Calculated properties

Compound	Theory	Remark	Result
AlN(0001), with OH on three in four of the top Al atoms and H2O on the rest	r2SCAN on r2SCAN+rVV10 geometries	the slab has an unscreened polarization field; the surface is metastable, as it has a lower form	ε∞,⊥ (thin-slab center, field along the surface normal) 4.3
a-InGaO_x (In:Ga = 1:1)	r²SCAN	a learned potential made the glass	high-frequency dielectric constant 3.98; density 6.02 g/cm³
TiO2(110) (rutile, clean surface)	r2SCAN on r2SCAN+rVV10 geometries	-	ε∞,⊥ (thin-slab center, field along the surface normal) 6.1
pristine GaP (110) facet	r2SCAN on r2SCAN+rVV10 geometries	-	ε∞,⊥ (thin-slab center, field along the surface normal) 10.3
a-InZnO_x (In:Zn = 1:3)	r²SCAN	a learned potential made the glass	high-frequency dielectric constant 4.53; density 6.03 g/cm³
a-InZnO_x (In:Zn = 2:1)	r²SCAN	a learned potential made the glass	high-frequency dielectric constant 4.54; density 6.48 g/cm³
a-InGaO_x (In:Ga = 1:2)	r²SCAN	a learned potential made the glass	high-frequency dielectric constant 3.85; density 5.82 g/cm³
pristine In0.5Ga0.5As (110) facet	r2SCAN on r2SCAN+rVV10 geometries	the alloy is an ordered stand-in	ε∞,⊥ (thin-slab center, field along the surface normal) 12.1
non-crystalline In-Ga-Zn oxide with In, Ga and Zn in a 3:1:2 molar ratio	r²SCAN	a learned potential made the glass	high-frequency dielectric constant 4.28; density 6.19 g/cm³
HfO2(-111) (monoclinic, fluorinated, F coverage 18.3 nm⁻²)	r2SCAN on r2SCAN+rVV10 geometries	the surface is metastable, as it has a lower form	ε∞,⊥ (thin-slab center, field along the surface normal) 4.4
a-InSiO_x (In:Si = 14:1)	DD-PBE0	a learned potential made the glass; not checked against measurements	high-frequency dielectric constant 3.97
amorphous InGaZnO4 of low density (5.53 g/cm³)	DD-PBE0	a learned potential made the glass	high-frequency dielectric constant 3.42
amorphous In2O3	r²SCAN	a learned potential made the glass	high-frequency dielectric constant 4.51; density 6.77 g/cm³
non-crystalline In-Si-Zn oxide with In, Si and Zn in a 3:1:2 molar ratio	DD-PBE0	a learned potential made the glass; not checked against measurements	high-frequency dielectric constant 3.54
non-crystalline In-W-Zn oxide with In, W and Zn in a 3:1:2 molar ratio	DD-PBE0	a learned potential made the glass; not checked against measurements	high-frequency dielectric constant 3.93
bare tetragonal SrTiO3(001), TiO2-ended	r2SCAN on r2SCAN+rVV10 geometries	the real surface's full reconstruction is left out	ε∞,⊥ (thin-slab center, field along the surface normal) 5.1
a-InSnO_x (In:Sn = 1:1)	DD-PBE0	a learned potential made the glass; not checked against measurements	high-frequency dielectric constant 3.97
amorphous In-Al oxide (In:Al = 2:1)	DD-PBE0	a learned potential made the glass; not checked against measurements	high-frequency dielectric constant 3.52
fluorinated β-Ga2O3(010), with 2.9 terminal F and 8.7 bridging F per nm²	r2SCAN on r2SCAN+rVV10 geometries	the surface is metastable, as it has a lower form	ε∞,⊥ (thin-slab center, field along the surface normal) 3.7
hydroxylated α-Al2O3(0001), with 5.1 terminal OH and 5.1 bridging OH per nm²	r2SCAN on r2SCAN+rVV10 geometries	-	ε∞,⊥ (thin-slab center, field along the surface normal) 3.1
non-crystalline In-Ga-Zn oxide with In, Ga and Zn in a 1:3:2 molar ratio	DD-PBE0	a learned potential made the glass	high-frequency dielectric constant 3.40
amorphous In-Ga-Zn oxide (In:Ga:Zn = 1:3:6)	DD-PBE0	a learned potential made the glass	high-frequency dielectric constant 3.47